Calculated properties

| compound | space group | system | functional | result |
|---|---|---|---|---|
| BeHg3S2Se2 | Fmm2 | +2% biaxial strain in the (001) plane, other dimensions held | r2SCAN meta-GGA | strain energy 7.360 meV atom⁻¹; avg. in-plane stress (+ = tension) 2.334 GPa |
| delafossite LaCuO2 | - | +3% uniaxial strain along [11-20], other dimensions held | GGA-PBEsol | strain energy 7.376 meV atom⁻¹; axial stress under uniaxial loading (tensile positive) 4.599 GPa |
| ordered Mg0.25Cd0.75Te | P3m1, no. 156 | +2% uniaxial strain along [1-100], other dimensions held | r2SCAN meta-GGA | strain energy 2.519 meV atom⁻¹; axial stress under uniaxial loading (tensile positive) 1.144 GPa |
| W3MoS2Se6 | P3m1, no. 156 | +0.75% biaxial strain in the (0001) plane | r2SCAN+D3(BJ) | strain energy 1.746 meV atom⁻¹; avg. in-plane stress (+ = tension) 1.860 GPa |